Computed values

[SCAN+rVV10] Be₄Sn₄P₄BiSb₃ (space group P1, #1) (remark: doubtful: it includes the strain energy of another functional's geometry): mixing enthalpy with respect to Cc BeSnPBi and Cc BeSnPSb = 0.991 meV atom⁻¹